AM05 gives hexagonal ReB2 a near-Fermi-level density of states (DOS, window half-width ≈ 0.4 eV) of 0.224 states/eV per atom.

DFT-PBEsol gives Hf2TiC3 in P-3m1 a near-Fermi-level density of states (DOS, window half-width ≈ 0.4 eV) of 0.152 states/eV per atom.

PBE+D3(BJ) gives a neutral tellurium vacancy (VTe) (next to 2 Bi) in monoclinic BiSb3Te6 in Cm, #8 (30 atoms per supercell) (remark: doubtful: the average over energy may be far from the value at the Fermi level itself, and can even change the other way) a near-Fermi-level density of states (DOS, window half-width ≈ 0.4 eV) of 0.243 states/eV per atom.

SCAN predicts that a phosphorus atom occupying an arsenic lattice site (PAs) in hexagonal MoAs in P63/mmc, #194 (doped with 25% phosphorus) has a near-Fermi-level density of states (DOS, window half-width ≈ 0.4 eV) of 0.428 states/eV per atom.

optB86b-vdW predicts that Zr substituting for Ti in Ti6Ir7Al16 in Fm-3m (1 in 6) has a near-Fermi-level density of states (DOS, window half-width ≈ 0.4 eV) of 0.470 states/eV per atom.

DFT-r2SCAN predicts that a germanium atom occupying an aluminum lattice site (GeAl) in rhombohedral AlGaNP in R3m, #160 (1 out of 7) has a near-Fermi-level density of states (DOS, window half-width ≈ 0.4 eV) of 0.098 states/eV per atom.

r2SCAN+SOC gives monoclinic Ti2ZrMo2N5 in C2/m, #12 a near-Fermi-level density of states (DOS, window half-width ≈ 0.4 eV) of 0.414 states/eV per atom.

optB88-vdW predicts that Al substituting for Si (site 2 of 7) in Si7C6Ge in Cm (14.3% Al) (remark: doubtful) has a near-Fermi-level density of states (DOS, window half-width ≈ 0.4 eV) of 0.106 states/eV per atom.